When N$_{O}$-N$_{O}$ in theta-alumina is calculated with HSE06 hybrid DFT, the total magnetic moment in charge state +3 is 1 μB, the total magnetic moment in charge state +2 is 0 μB, the total magnetic moment in charge state 0 is 0 μB and the total magnetic moment in charge state -2 is 0 μB.
We ran r2SCAN+rVV10 on a monoclinic gold ruthenium telluride AuRuTe$_{4}$(100) slab (P2/m, No. 10) (outermost layer Te, subsurface Te and AuRu) and found that its surface formation energy is 0.57 J/m².
We ran r2SCAN with HSE06 band edges on a P$_{S}$ center in chalcopyrite CuBS$_{2}$ and found that its zero-phonon line energy E$_{ZPL}$ for capture of an electron by the defect with charge 0 is 1.61 eV, its Franck–Condon shift for electron capture at charge 0 is 0.09 eV, its photoluminescence peak energy for radiative recombination of a conduction-band electron with the defect in charge state 0 is 1.52 eV and its photoluminescence linewidth at 300 K for recombination of a conduction-band electron with the defect in charge state 0 is 0.16 eV.
We ran r2SCAN with HSE06 band edges on a Vac$_{Na}$ center in tetragonal sodium praseodymium oxide NaPrO$_{2}$ (I4$_{1}$/amd, No. 141) (remark: further charges may be stable) and found that its zero-phonon line energy E$_{ZPL}$ for capture of an electron by the defect with charge 0 is 4.04 eV, its Franck–Condon shift for electron capture at charge 0 is 0.69 eV, its mean phonon energy E$_{ph}$ for capture of an electron by the 0 charge state is 49 meV, its lower-bound Huang-Rhys factor for capture of an electron by the defect with charge 0 is 14.0, its classical electron capture barrier for charge state 0 is 4.10 eV and its photoluminescence peak energy for radiative recombination of a conduction-band electron with the defect in charge state 0 is 3.36 eV.
When an Al$_{Mg}$ center in orthorhombic MgCoBO$_{4}$ (Pnma, No. 62) is calculated with r2SCAN with HSE06 band edges, the transition level ε(+1/0) measured from the VBM is 3.26 eV and the transition level ε(+1/0) measured down from the CBM is 1.14 eV.
When an orthorhombic SmBS$_{3}$(110) slab (Pna2$_{1}$, No. 33) (outermost layer B, subsurface 2 S, from the bulk band edges) is calculated with r2SCAN meta-GGA (remark: 4f levels left out), the electron affinity (EA) is 3.86 eV.
When a monoclinic lithium niobium oxide Li$_{5}$NbO$_{5}$(001) slab (C2/m, No. 12) (outermost layer half a layer of Li, subsurface Li and O, from the bulk band edges) is calculated with HSE06 hybrid DFT, the VBM depth below vacuum is 5.17 eV.
When a Ni$_{i}$ center in rhombohedral barium titanate is calculated with DD-RSH-CAM (remark: further charges may be stable), the transition level ε(+1/0) measured from the VBM is 3.62 eV and the transition level ε(+1/0) measured down from the CBM is 1.60 eV.